[DFT-LDA] tetragonal copper(II) oxide (CuO) [P4₂/mmc], substitutional lead on the copper site, 5% Pb: electronic density of states near the Fermi level (within about 0.4 eV) = 0.528 states/eV per atom